Calculated properties

Compound; Space group; Method; Conduction-band effective mass [m_e]
CaAg2S2; P-3m1; r²SCAN+rVV10; 0.20